DFT results

Within r2SCAN+rVV10 with HSE06 band edges, V(110) on TiO2(101) (anatase structure) is found to have an electron barrier of 0.01 eV.